At the HSE06 level, interstitial O in amorphous In-Zn oxide (In:Zn = 1:5) (at a site where it rests at charge 0 as a peroxide ion, with O bonded to In at 2.16 Å, In at 2.21 Å, and O bonded to Zn at 1.97 Å, Zn at 2.00 Å, Fermi level at the conduction band minimum, against ½O2) (remark: a learned potential made the glass; not checked against measurements, and a related check on crystals missed; a single hole may be bound too weakly; one site in one model; a lower form of another sort isn't counted) shows an E_f (q = -1) of 0.25 eV.

According to HSE06-D3(BJ)//r2SCAN+rVV10, the reaction O-Hf(NEtMe)3* + H2O → O-Hf(NEtMe)2(OH)* + HNEtMe (co-reactant's ligand exchange; following O-H* + Hf(NEtMe)4 → O-Hf(NEtMe)3* + HNEtMe; the grafted Hf is bonded to one O and one OH of the surface) on hydroxylated hexagonal-phase La2O3 (0001) (OH coverage = 10.0 nm⁻²) (surface cell area 1.20 nm²) (remark: r2SCAN+rVV10 missed its lab check on barriers; the barrier may be largely the molecule's release from another site) has an activation energy from the adsorbed state of 0.44 eV, a transition state energy with respect to the isolated reactants of -0.40 eV, a barrier for the back reaction of the adsorbed products of 0.64 eV and an overall activation energy, largest rise from any state to a later one, with desorption included of 0.61 eV.